Simulation summary

A neutral vacancy on the germanium sublattice (V(Ge)) (site 1 of 3) in hexagonal SiGe₃ in P6̄m2 (Si-rich case, periodic cell with 32 atoms) was studied in SevenNet-l3i5 (machine-learned potential), where its formation energy E_f equals 1.48 eV. Within r2SCAN+D3(BJ)-ATM+SOC, neutral calcium on the mercury site (Ca(Hg)) in tetragonal SrCa₃Hg₂Sn₂ in P4̄m2 (32-atom supercell, elemental reference states) (remark: doubtful: it includes the strain energy of another functional's geometry) is found to have a formation energy E_f of 0.66 eV. Within PET-MAD-S 1.6 (machine-learned potential), a neutral vacancy on the iodine sublattice (V(I)) in γ-CuI in F4̄3m (Cu-rich case, periodic cell with 32 atoms) is found to have a formation energy E_f of 2.00 eV. A neutral Ga vacancy in In2GaP3 in Imm2 (30-atom cell, from the pure elements) was studied in LDA (remark: doubtful: it includes the strain energy of another functional's geometry), where its formation energy E_f equals 4.44 eV. A neutral vacancy on the oxygen sublattice (V(O)) (site 3 of 4) in trigonal Mg₃ZnSiGeO₈ in P3m1 (28-atom supercell, elemental reference states) was studied in PBEsol, where its formation energy E_f equals 5.95 eV. A neutral vacancy on the arsenic sublattice (V(As)) in trigonal Al₂AsSb in P3m1 (36-atom supercell, elemental reference states) was studied in PBEsol (remark: doubtful), where its formation energy E_f equals 3.30 eV. A neutral vacancy on the silicon sublattice (V(Si)) in zinc-blende SiGe in F4̄3m (Si-rich case, periodic cell with 54 atoms) was studied in PBE (remark: doubtful: it includes the strain energy of another functional's geometry), where its formation energy E_f equals 1.77 eV. Within r2SCAN+rVV10, a neutral vacancy on the niobium sublattice (V(Nb)) (site 1 of 4) in hexagonal TaNb₅C₆ in P6̄ (36-atom supercell, elemental reference states) (remark: doubtful: it includes the strain energy of another functional's geometry) is found to have a formation energy E_f of 3.03 eV. Within PET-OMat-S (machine-learned potential), a neutral Se-on-S antisite (site 3 of 3) in In4S5Se in C2 (40-atom cell, from the pure elements) is found to have a formation energy E_f of 0.15 eV. A neutral lithium interstitial (Liᵢ) in hexagonal MoSSe in P6̄m2 (36-atom supercell, elemental reference states) was studied in MACE-MPA-0 (machine-learned potential) (remark: doubtful: it includes the strain energy of another functional's geometry), where its formation energy E_f equals -1.52 eV. A neutral vacancy on the aluminum sublattice (V(Al)) in rhombohedral MgInAlO₄ in R3m (28-atom supercell, elemental reference states) was studied in r2SCAN, where its formation energy E_f equals 12.38 eV. Neutral germanium on the tin site (Ge(Sn)) (next to 3 Ge and 1 Sn) in triclinic SnGe₃ in P1 (Sn-rich case, periodic cell with 24 atoms) was studied in LAK (remark: doubtful: it includes the strain energy of another functional's geometry), where its formation energy E_f equals -0.58 eV. Within PET-OMat-S (machine-learned potential), a neutral vacancy on the tantalum sublattice (V(Ta)) in orthorhombic Ta₂F in Fmmm (Ta-rich case, periodic cell with 36 atoms) is found to have a formation energy E_f of 1.58 eV. Within PBE, neutral niobium on the tungsten site (Nb(W)) in hexagonal WNbS₂Se₂ in P6̄m2 (24-atom supercell, elemental reference states) (remark: doubtful: it includes the strain energy of another functional's geometry) is found to have a formation energy E_f of -0.95 eV. A neutral vacancy on the oxygen sublattice (V(O)) (site 3 of 3) in tetragonal RbLaRu₂O₆ in P4/mmm (30-atom supercell, elemental reference states) was studied in r2SCAN (remark: doubtful: it includes the strain energy of another functional's geometry), where its formation energy E_f equals 4.27 eV. Within PBEsol, neutral interstitial aluminum (Alᵢ) in orthorhombic Al₄PAs₃ in Amm2 (64-atom supercell, elemental reference states) is found to have a formation energy E_f of 2.86 eV. A neutral Li interstitial in ZnS in I-4m2 (under -1.5% of biaxial strain in the (001) plane, 32-atom cell, Zn-rich) was studied in PET-OMat-S+D3(BJ) (machine-learned potential), where its formation energy E_f equals -0.38 eV. Within PBEsol, a neutral W vacancy in TaWSi4 in Cmmm (36-atom cell, from the pure elements) is found to have a formation energy E_f of 4.51 eV. Within MACE-MPA-0 (machine-learned potential), a neutral vacancy on the oxygen sublattice (V(O)) (next to 1 Ti) in orthorhombic BaSrTiSnO₆ in Pmm2 (30-atom supercell, elemental reference states) is found to have a formation energy E_f of 4.56 eV. Neutral interstitial phosphorus (Pᵢ) in rhombohedral InAlPAs in R3m (biaxially strained by -1.5% in the (0001) plane (ordered-cell indices), supercell of 28 atoms, chemical potentials of the pure elements) was studied in PET-OMat-S (machine-learned potential), where its formation energy E_f equals 2.24 eV. Within PBE, a neutral Mg-on-Zn antisite (site 1 of 2) in MgCdZn2S4 in Pm (32-atom cell, from the pure elements) is found to have a formation energy E_f of -1.22 eV. A neutral vacancy on the silicon sublattice (V(Si)) (next to 4 Si) in cubic SnSi₇ in P4̄3m (Sn-rich case, periodic cell with 32 atoms) was studied in PBEsol, where its formation energy E_f equals 2.58 eV. Within PBE, a neutral vacancy on the nitrogen sublattice (V(N)) (next to 1 Al, 1 Ga and 2 In) in monoclinic InGa₃Al₂N₆ in Cm (36-atom supercell, elemental reference states) is found to have a formation energy E_f of 2.36 eV. Within PBEsol, a neutral hydrogen interstitial (Hᵢ) in Ir (36-atom supercell, elemental reference states) is found to have a formation energy E_f of 0.78 eV.